{"compound": "bare TiSi₂(001) (C54 phase) vs OH-terminated amorphous SiO₂ (4.1 groups/nm²)", "system": "initial uptake of MoCl5 after the inhibitor aniline (100 Pa; a layer with a one-molecule gap in each cell wherever it stays), 10 Pa precursor partial pressure", "method": "transition-state theory on rev-vdW-DF2//r2SCAN+rVV10 (no better than guessing on published processes)", "remark": "this method missed its lab check on sticking probabilities; first steps on ideal surfaces, not a film's selectivity; one patch of a glass that a learned potential made; the slab has a lower form; this approach missed its lab check on selectivity; uptake on SiO2 may be too low; uptake on TiSi2(001) is rough", "log₁₀ of the uptake-rate ratio of TiSi₂(001) to SiO₂ at 250 °C": 2.0}